Hf3Te4 (space group P6_3/m) was studied in r2SCAN+rVV10, where its bulk modulus equals 56 GPa.